Crystal	Space group	System	Method	Mean density of states in a window of roughly ±0.2 eV centred on EF [states/eV per atom]
orthorhombic ordered TaNiGe0.5Si0.5 (110) surface	Pmc21	9.8 Å thin film	HSE06 hybrid DFT	0.538